oxygen vacancy with incorporated nitrogen near the interface between amorphous HfO$_2$ and the amorphous InGaZn$_4$O$_7$ beneath it, 0.2 Å into the amorphous HfO2 from interface 1 / r²SCAN (remark: one site in one model; the passivant doesn't stay bonded at the defect; a nearby site is lower; a lower state of another sort isn't counted; includes a wider rearrangement of the stack; the same calculation in HSE06 missed its lab check) / Fermi level above the amorphous InGaZn$_4$O$_7$ VBM at which charge states +5 and +4 have equal formation energy: 0.86 eV / Fermi level above the amorphous InGaZn$_4$O$_7$ VBM at which charge states +5 and +2 have equal formation energy: 0.84 eV
interstitial Cu near the a-Al$_2$O$_3$/a-InGaZn$_4$O$_7$ interface, 1.8 Å into the amorphous Al2O3 from interface 1, bonded to 4 O at charge +3, bonded to 4 O at charge +1 / HSE06 (remark: one site in one model; not converged with the cell's size; this method missed its lab check) / Fermi level above the amorphous InGaZn$_4$O$_7$ VBM at which charge states +2 and +1 have equal formation energy: 2.20 eV / trap level (+2/+1) below E$_C$ of a-InGaZn$_4$O$_7$: 0.27 eV / Fermi level above the amorphous Al$_2$O$_3$ VBM at which charge states +2 and +1 have equal formation energy: 2.16 eV / trap level (+2/+1) below E$_C$ of a-Al$_2$O$_3$: 3.28 eV